At the r2SCAN with half a core hole level, an O atom (neighbours Zn at 1.86 Å (which has 4 O), Zn at 1.88 Å (4 O), Zn at 1.91 Å (4 O)) in gallium zinc oxide (amorphous, 1 Ga per 2 Zn) (defect-free, quenched sample 6, 1 eV broadening, energy scale calibrated to ZnO's measured peak) (remark: such values missed their lab check; a learned potential made the glass) shows an O K-edge onset energy (σ = 0.25 Mb) of 531.41 eV, an E_centroid (O K-edge XAS, 528–548 eV) of 538.84 eV, a photon energy of the 1st of 2 absorption maxima at the oxygen K edge of 536.2 eV and an energy of the 2nd of 2 peaks in the O K-edge XANES of 538.1 eV.
According to LAK with a full core hole on r2SCAN geometries, an O atom (neighbours Zn at 1.92 Å (which has 4 O), Zn at 2.08 Å (4 O), In at 2.16 Å (5 O), In at 2.28 Å (5 O); 3.24 Å from the defect) at an O vacancy (charge +2; the missing O was bonded to 1 In, 1 Ga and 1 Zn; nearest metals In at 2.6 Å, Zn at 2.7 Å, Zn at 2.8 Å, Ga at 2.9 Å and In at 3.1 Å) in amorphous InGaZnO4 generated with a cooling rate of 270 K/ps (1 eV broadening, energy scale calibrated to ZnO's measured peak) (remark: such values missed their lab check; a learned potential made the glass; includes a lasting rearrangement of the glass) has an O K-edge onset energy (σ = 0.25 Mb) of 531.53 eV, an E_centroid (O K-edge XAS, 528–548 eV) of 538.30 eV, a photon energy of the 1st of 3 absorption maxima at the oxygen K edge of 534.0 eV, an energy of the 2nd of 3 peaks in the O K-edge XANES of 537.6 eV and an O K-edge XANES peak position (peak 3 of 3) of 546.0 eV.
At the r2SCAN with a full core hole level, an O atom (neighbours Zn at 2.01 Å (which has 4 O), In at 2.04 Å (6 O), Zn at 2.07 Å (4 O), In at 2.11 Å (6 O)) in indium zinc oxide (amorphous, 5 In per 1 Zn) (defect-free, quenched sample 6, 1 eV broadening, energy scale calibrated to ZnO's measured peak) (remark: such values missed their lab check; a learned potential made the glass) shows an O K-edge onset energy (σ = 0.25 Mb) of 531.84 eV, an E_centroid (O K-edge XAS, 528–548 eV) of 538.47 eV, a photon energy of the 1st of 3 absorption maxima at the oxygen K edge of 533.4 eV, an energy of the 2nd of 3 peaks in the O K-edge XANES of 535.9 eV and an O K-edge XANES peak position (peak 3 of 3) of 539.3 eV.
According to r2SCAN with a full core hole, an O atom (neighbours Zn at 2.05 Å (which has 4 O), Zn at 2.06 Å (4 O), In at 2.14 Å (6 O), In at 2.16 Å (6 O)) in amorphous indium gallium zinc oxide with an atomic ratio of In:Ga:Zn = 2:1:3 (defect-free, quenched sample 4, 1 eV broadening, energy scale calibrated to ZnO's measured peak) (remark: such values missed their lab check; a learned potential made the glass) has an O K-edge onset energy (σ = 0.25 Mb) of 531.90 eV, an E_centroid (O K-edge XAS, 528–548 eV) of 538.29 eV, a photon energy of the 1st of 3 absorption maxima at the oxygen K edge of 533.8 eV, an energy of the 2nd of 3 peaks in the O K-edge XANES of 537.8 eV and an O K-edge XANES peak position (peak 3 of 3) of 541.3 eV.
At the r2SCAN with a full core hole level, an O atom (of a hydroxyl; neighbours Ga at 2.05 Å (which has 5 O), In at 2.20 Å (6 O), In at 2.47 Å (5 O); H at 1.000 Å; 1.0 Å from the defect) at interstitial H (charge +1; as a hydroxyl; nearest metals Ga at 2.4 Å, In at 2.6 Å, In at 2.7 Å, In at 2.9 Å and In at 3.1 Å) in amorphous In-Ga oxide (In:Ga = 3:1) (1 eV broadening, energy scale calibrated to ZnO's measured peak) (remark: such values missed their lab check; a learned potential made the glass) shows an O K-edge onset energy (σ = 0.25 Mb) of 533.26 eV, an E_centroid (O K-edge XAS, 528–548 eV) of 539.32 eV, a photon energy of the 1st of 2 absorption maxima at the oxygen K edge of 535.4 eV and an energy of the 2nd of 2 peaks in the O K-edge XANES of 538.9 eV.
At the r2SCAN with half a core hole level, an O atom (neighbours Zn at 2.00 Å (which has 4 O), In at 2.13 Å (5 O), In at 2.19 Å (6 O), In at 2.20 Å (5 O)) in indium zinc oxide (amorphous, 1 In per 2 Zn) (defect-free, quenched sample 4, 1 eV broadening, energy scale calibrated to ZnO's measured peak) (remark: such values missed their lab check; a learned potential made the glass) shows an O K-edge onset energy (σ = 0.25 Mb) of 531.49 eV, an E_centroid (O K-edge XAS, 528–548 eV) of 538.64 eV, a photon energy of the 1st of 3 absorption maxima at the oxygen K edge of 533.4 eV, an energy of the 2nd of 3 peaks in the O K-edge XANES of 536.8 eV and an O K-edge XANES peak position (peak 3 of 3) of 539.5 eV.
According to LAK with a full core hole on r2SCAN geometries, an O atom (of a hydroxyl; neighbours Zn at 2.02 Å (which has 4 O), In at 2.19 Å (6 O), In at 2.25 Å (6 O); H at 1.017 Å; 1.02 Å from the defect) at interstitial H (charge +1; as a hydroxyl; nearest metals Ga at 2.5 Å, In at 2.6 Å, Zn at 2.7 Å, In at 2.8 Å and Ga at 2.8 Å) in amorphous indium gallium zinc oxide with an atomic ratio of In:Ga:Zn = 2:3:1 (1 eV broadening, energy scale calibrated to ZnO's measured peak) (remark: such values missed their lab check; a learned potential made the glass) has an O K-edge onset energy (σ = 0.25 Mb) of 533.19 eV, an E_centroid (O K-edge XAS, 528–548 eV) of 539.78 eV, a photon energy of the 1st of 2 absorption maxima at the oxygen K edge of 534.4 eV and an energy of the 2nd of 2 peaks in the O K-edge XANES of 539.0 eV.
According to r2SCAN with a full core hole, an O atom (neighbours Ga at 1.89 Å (which has 4 O), Ga at 1.91 Å (5 O), Ga at 1.98 Å (5 O), Zn at 2.12 Å (4 O); 3.74 Å from the defect) at an O vacancy (charge +2; the missing O was bonded to 2 Ga and 1 Zn; nearest metals Zn at 2.2 Å, Ga at 2.9 Å, Ga at 3.4 Å, Ga at 3.4 Å and Zn at 3.4 Å) in amorphous Ga-Zn oxide (Ga:Zn = 2:1) (1 eV broadening, energy scale calibrated to ZnO's measured peak) (remark: such values missed their lab check; a learned potential made the glass; includes a lasting rearrangement of the glass) has an O K-edge onset energy (σ = 0.25 Mb) of 532.99 eV, an E_centroid (O K-edge XAS, 528–548 eV) of 539.14 eV, a photon energy of the 1st of 3 absorption maxima at the oxygen K edge of 535.1 eV, an energy of the 2nd of 3 peaks in the O K-edge XANES of 537.3 eV and an O K-edge XANES peak position (peak 3 of 3) of 541.8 eV.
According to r2SCAN with half a core hole, the mean spectrum of 56 random O atoms in indium zinc oxide (amorphous, 1 In per 1 Zn) (defect-free, 1 eV broadening, energy scale calibrated to ZnO's measured peak) (remark: such values missed their lab check; a learned potential made the glass) has an O K-edge onset energy (σ = 0.25 Mb) of 531.38 eV, an E_centroid (O K-edge XAS, 528–548 eV) of 538.46 eV, a photon energy of the 1st of 2 absorption maxima at the oxygen K edge of 533.8 eV and an energy of the 2nd of 2 peaks in the O K-edge XANES of 537.8 eV.
At the r2SCAN with half a core hole level, an O atom (neighbours Ga at 1.86 Å (which has 4 O), In at 2.25 Å (5 O), In at 2.35 Å (6 O), In at 2.41 Å (6 O); 2.4 Å from the defect) at an O vacancy (charge 0; the missing O was bonded to 1 In and 2 Ga; nearest metals Ga at 1.7 Å, Ga at 2.0 Å, In at 2.4 Å, In at 2.9 Å and Ga at 3.7 Å) in indium gallium oxide (amorphous, 2 In per 1 Ga) (1 eV broadening, energy scale calibrated to ZnO's measured peak) (remark: such values missed their lab check; a learned potential made the glass; it may ionize in a larger cell) shows an O K-edge onset energy (σ = 0.25 Mb) of 531.07 eV, an E_centroid (O K-edge XAS, 528–548 eV) of 538.35 eV, a photon energy of the 1st of 3 absorption maxima at the oxygen K edge of 533.0 eV, an energy of the 2nd of 3 peaks in the O K-edge XANES of 539.8 eV and an O K-edge XANES peak position (peak 3 of 3) of 546.8 eV.
According to LAK with a full core hole on r2SCAN geometries, an O atom (neighbours Ga at 1.81 Å (which has 4 O), Zn at 2.06 Å (5 O), In at 2.23 Å (6 O), In at 2.31 Å (6 O); 2.72 Å from the defect) at an O vacancy (charge +2; the missing O was bonded to 1 In, 2 Ga and 1 Zn; nearest metals Zn at 2.4 Å, Ga at 2.5 Å, In at 2.8 Å, Ga at 2.9 Å and Ga at 3.5 Å) in amorphous In-Ga-Zn oxide (In:Ga:Zn = 3:2:1) (1 eV broadening, energy scale calibrated to ZnO's measured peak) (remark: such values missed their lab check; a learned potential made the glass) has an O K-edge onset energy (σ = 0.25 Mb) of 532.13 eV, an E_centroid (O K-edge XAS, 528–548 eV) of 538.36 eV, a photon energy of the 1st of 3 absorption maxima at the oxygen K edge of 533.9 eV, an energy of the 2nd of 3 peaks in the O K-edge XANES of 537.3 eV and an O K-edge XANES peak position (peak 3 of 3) of 542.3 eV.
According to LAK with a full core hole on r2SCAN geometries, the mean spectrum of 8 random O atoms in amorphous In-Ga-Zn oxide (In:Ga:Zn = 3:1:2) (defect-free, quenched sample 5, 1 eV broadening, energy scale calibrated to ZnO's measured peak) (remark: such values missed their lab check; a learned potential made the glass) has an O K-edge onset energy (σ = 0.25 Mb) of 531.63 eV, an E_centroid (O K-edge XAS, 528–548 eV) of 538.46 eV and a X-ray energy at which the O K-edge absorption has its only peak of 534.5 eV.
At the r2SCAN with half a core hole level, an O atom (neighbours In at 2.13 Å (which has 6 O), In at 2.14 Å (6 O), In at 2.21 Å (6 O)) in amorphous indium gallium zinc oxide with an atomic ratio of In:Ga:Zn = 4:1:1 (defect-free, quenched sample 1, 1 eV broadening, energy scale calibrated to ZnO's measured peak) (remark: such values missed their lab check; a learned potential made the glass) shows an O K-edge onset energy (σ = 0.25 Mb) of 530.96 eV, an E_centroid (O K-edge XAS, 528–548 eV) of 537.85 eV, a photon energy of the 1st of 3 absorption maxima at the oxygen K edge of 533.2 eV, an energy of the 2nd of 3 peaks in the O K-edge XANES of 536.7 eV and an O K-edge XANES peak position (peak 3 of 3) of 539.2 eV.
According to LAK with a full core hole on r2SCAN geometries, an O atom (neighbours In at 2.01 Å (which has 6 O), Ga at 2.02 Å (5 O), In at 2.26 Å (7 O), In at 2.29 Å (6 O)) in indium gallium oxide (amorphous, 1 In per 1 Ga) (defect-free, quenched sample 8, 1 eV broadening, energy scale calibrated to ZnO's measured peak) (remark: such values missed their lab check; a learned potential made the glass) has an O K-edge onset energy (σ = 0.25 Mb) of 531.63 eV, an E_centroid (O K-edge XAS, 528–548 eV) of 538.69 eV, a photon energy of the 1st of 4 absorption maxima at the oxygen K edge of 533.5 eV, an energy of the 2nd of 4 peaks in the O K-edge XANES of 536.1 eV, an O K-edge XANES peak position (peak 3 of 4) of 539.3 eV and a location of the 4th of 4 maxima in the O K-edge absorption cross-section of 541.6 eV.
At the LAK with a full core hole on r2SCAN geometries level, an O atom (neighbours Ga at 1.85 Å (which has 4 O), Ga at 1.90 Å (5 O), In at 2.10 Å (6 O); 2.37 Å from the defect) at an O vacancy (charge +2; the missing O was bonded to 1 In and 2 Ga; nearest metals In at 2.3 Å, Ga at 2.5 Å, Ga at 2.9 Å, Ga at 3.1 Å and Ga at 3.3 Å) in indium gallium oxide (amorphous, 1 In per 5 Ga) (1 eV broadening, energy scale calibrated to ZnO's measured peak) (remark: such values missed their lab check; a learned potential made the glass; includes a lasting rearrangement of the glass) shows an O K-edge onset energy (σ = 0.25 Mb) of 532.01 eV, an E_centroid (O K-edge XAS, 528–548 eV) of 538.95 eV, a photon energy of the 1st of 5 absorption maxima at the oxygen K edge of 533.6 eV, an energy of the 2nd of 5 peaks in the O K-edge XANES of 534.9 eV, an O K-edge XANES peak position (peak 3 of 5) of 537.5 eV and a location of the 4th of 5 maxima in the O K-edge absorption cross-section of 539.6 eV.
At the LAK with a full core hole on r2SCAN geometries level, an O atom (of a hydroxyl; neighbours Zn at 2.00 Å (which has 4 O), Zn at 2.11 Å (4 O), Zn at 2.14 Å (4 O); H at 0.972 Å; 0.97 Å from the defect) at interstitial H (charge +1; as a hydroxyl; nearest metals Zn at 2.4 Å, Zn at 2.5 Å, Zn at 2.5 Å, Zn at 2.6 Å and Zn at 2.6 Å) in gallium zinc oxide (amorphous, 1 Ga per 5 Zn) (1 eV broadening, energy scale calibrated to ZnO's measured peak) (remark: such values missed their lab check; a learned potential made the glass) shows an O K-edge onset energy (σ = 0.25 Mb) of 533.50 eV, an E_centroid (O K-edge XAS, 528–548 eV) of 539.22 eV, a photon energy of the 1st of 4 absorption maxima at the oxygen K edge of 535.0 eV, an energy of the 2nd of 4 peaks in the O K-edge XANES of 537.2 eV, an O K-edge XANES peak position (peak 3 of 4) of 538.9 eV and a location of the 4th of 4 maxima in the O K-edge absorption cross-section of 545.1 eV.
According to r2SCAN with half a core hole, an O atom (neighbours Ga at 1.88 Å (which has 5 O), Ga at 2.08 Å (5 O), In at 2.17 Å (5 O), In at 2.34 Å (5 O); 1.56 Å from the defect) at an O vacancy (charge +2; the missing O was bonded to 2 In and 1 Ga; nearest metals Ga at 2.0 Å, In at 2.1 Å, In at 2.5 Å, In at 3.0 Å and In at 3.2 Å) in amorphous In-Ga oxide (In:Ga = 1:2) (1 eV broadening, energy scale calibrated to ZnO's measured peak) (remark: such values missed their lab check; a learned potential made the glass) has an O K-edge onset energy (σ = 0.25 Mb) of 532.08 eV, an E_centroid (O K-edge XAS, 528–548 eV) of 538.72 eV, a photon energy of the 1st of 2 absorption maxima at the oxygen K edge of 535.4 eV and an energy of the 2nd of 2 peaks in the O K-edge XANES of 538.7 eV.
At the LAK with a full core hole on r2SCAN geometries level, an O atom (neighbours Ga at 1.85 Å (which has 4 O), Ga at 1.87 Å (4 O), In at 2.28 Å (6 O); 2.49 Å from the defect) at an O vacancy (charge 0; the missing O was bonded to 2 Ga and 1 Zn; nearest metals Ga at 1.6 Å, Zn at 1.7 Å, Ga at 2.2 Å, Ga at 2.6 Å and In at 3.3 Å) in amorphous indium gallium zinc oxide with an atomic ratio of In:Ga:Zn = 1:4:1 (1 eV broadening, energy scale calibrated to ZnO's measured peak) (remark: such values missed their lab check; a learned potential made the glass) shows an O K-edge onset energy (σ = 0.25 Mb) of 531.89 eV, an E_centroid (O K-edge XAS, 528–548 eV) of 538.55 eV, a photon energy of the 1st of 3 absorption maxima at the oxygen K edge of 534.0 eV, an energy of the 2nd of 3 peaks in the O K-edge XANES of 539.5 eV and an O K-edge XANES peak position (peak 3 of 3) of 542.5 eV.
According to r2SCAN with half a core hole, an O atom (neighbours Zn at 1.87 Å (which has 4 O), Ga at 1.90 Å (3 O), In at 2.04 Å (5 O); 3.27 Å from the defect) at an O vacancy (charge 0; the missing O was bonded to 2 Ga and 1 Zn; nearest metals Zn at 1.6 Å, Ga at 1.7 Å, Ga at 2.3 Å, Ga at 2.8 Å and Zn at 3.7 Å) in amorphous indium gallium zinc oxide with an atomic ratio of In:Ga:Zn = 1:2:1 (1 eV broadening, energy scale calibrated to ZnO's measured peak) (remark: such values missed their lab check; a learned potential made the glass) has an O K-edge onset energy (σ = 0.25 Mb) of 531.66 eV, an E_centroid (O K-edge XAS, 528–548 eV) of 538.91 eV, a photon energy of the 1st of 3 absorption maxima at the oxygen K edge of 534.1 eV, an energy of the 2nd of 3 peaks in the O K-edge XANES of 537.7 eV and an O K-edge XANES peak position (peak 3 of 3) of 544.5 eV.